Computed values

Compound  Space group  System  Method  Result
Fe1 Ga3  P42/mnm  -  PBEsol+DMFT  largest paramagnetic-state d-shell local moment at long times 0.000 μB; maximum short-time (τ = 0) d-shell moment 1.638 μB
Nb2AlC MAX phase  -  -  PBEsol+DMFT  largest paramagnetic-state d-shell local moment at long times 0.077 μB; maximum short-time (τ = 0) d-shell moment 1.696 μB; effective mass enhancement 1.080
breathing pyrochlore CuInCr4S8  -  substitutional P impurity at the S site (PS) (next to 3 Cr and 1 In), sublattice concentration 1/16  PBEsol+DMFT  largest paramagnetic-state d-shell local moment at long times 3.134 μB; maximum short-time (τ = 0) d-shell moment 3.361 μB
Cu3 O4 Sr1  Cmmm  substitutional Ag impurity at the Cu site (AgCu) (site 1 of 2), sublattice concentration 1/12  PBEsol+DMFT  largest paramagnetic-state d-shell local moment at long times 0.563 μB; maximum short-time (τ = 0) d-shell moment 0.911 μB